* C1 N1 Nb1 Zr1 [#11]: OFR2 formation energy -1.29 eV atom⁻¹
* Cd1 Ge1 Se2 [#123]: vdW-DF2 formation energy -0.44 eV atom⁻¹